thermal ALD of Ir on Ir(211) from Ir(hfac)(CO)2, then O3, then H2, doses: 10 Pa for 2 s then 100 Pa for 10 s then 100 Pa for 10 s, with 5 s purges, hfac: hexafluoroacetylacetonate
functional: a mean-field microkinetic model on rev-vdW-DF2 (worse than guessing on published processes)
remark: this model missed its lab check; every site acts as a step edge in the model; the precursor already loosens a ligand as it lands; the model has no sink for the precursor's carbon, so any that stays limits growth; self-limited growth
net Ir growth per cycle (300 °C): 4.3 atoms/nm²